Simulation summary

Q: What does PBEsol give for Ta2NbSi (Ama2, No. 40)?
A: The DOS within ~0.4 eV of EF is 0.972 states/eV per atom and the maximum phonon frequency at Γ (simulation cell) is 268.4 1/cm.

Task: estimate the rev-vdW-DF2 result for FeRhCoSi (F-43m, No. 216).
Answer: DOS within ~0.2 eV of EF 1.480 states/eV per atom, average vF 1.926 10⁵ m/s, spin polarization near the Fermi level -71.80 % and highest spin magnetic moment among all atomic sites 2.785 μ_B

Task: estimate the PET-OMAD-S (machine-learned potential) result for Sc3In3AlN7 (R3m).
Answer: formation energy per atom -1.0 eV/atom

Q: What does PBEsol give for ScPt5Si (P4/mmm)?
A: The K0 is 229 GPa.

Task: estimate the HSE06 result for YAu2Ge2 (I4/mmm, No. 139).
Answer: wavenumber of the lowest-lying optical phonon at the Brillouin zone centre (negative if imaginary) 34.72 1/cm

Task: estimate the PBEsol result for CsKAg2O4 (C2, No. 5) (-2% biaxial strain in the (001) plane).
Answer: V/N 22 Å³ per atom

Task: estimate the HSE06 result for AgNaSn2I6 (R3, No. 146) (remark: without LO-TO splitting).
Answer: highest optical phonon frequency at Γ 142 1/cm

Measurements on unstrained LaNbO4 (fergusonite, C2/c) find a refractive index of 2.094 (single crystal, middle principal value).
Task: estimate the HSE06+BSE result for fergusonite LaNbO4 (+2% biaxial strain in the (010) plane) (remark: doubtful).
Answer: binding energy Eb of the lowest-energy direct exciton 0.644 eV, energy of the lowest optically active exciton 4.719 eV and n(589 nm) with excitonic effects 2.190

Q: What does CHGNet 0.3.0 (machine-learned potential) give for TaNbPt2Pd8 (C2/m, No. 12) (+1.5% uniaxial strain along [100])?
A: The strain energy is 0.608 meV atom⁻¹ and the uniaxial stress (tension positive) is 0.844 GPa.

Task: estimate the PBEsol result for Al4NP3 (Cm, No. 8).
Answer: V/N 17 Å³ per atom

Task: estimate the PET-OMat-S (machine-learned potential) result for KBC (P-6m2) (remark: without LO-TO splitting).
Answer: highest optical phonon frequency at Γ 871 1/cm

Q: What does PBEsol give for Rb2CdZnSb2 (P-6m2, No. 187)?
A: The K0 is 25 GPa.